PBEsol + dilute-defect thermodynamics predicts that titanium disilicide in Fddd, orthorhombic (Ti-rich by 0.2 at.%, a < b < c) (remark: the same calculation in r2SCAN missed its lab check on diffusion in compounds; a lower path may exist) has an effective activation energy at 300 °C of diffusion by the divacancy, formation plus migration (along a) of 7.03 eV. PBEsol + dilute-defect thermodynamics predicts that Zr3Al in Pm-3m, cubic (Zr-rich by 0.2 at.%) (remark: the same calculation in r2SCAN missed its lab check on diffusion in compounds; a lower path may exist) has an effective activation energy at 300 °C of diffusion by the divacancy, formation plus migration of 5.52 eV.